intermetallic La2NiIr in Amm2
functional: r2SCAN
Re(ε) at 633 nm: 1.0
Im(ε) at 633 nm: 27

ZrMn2BC in Cmcm
functional: r2SCAN
Re(ε) at 633 nm: 3.0
Im(ε) at 633 nm: 25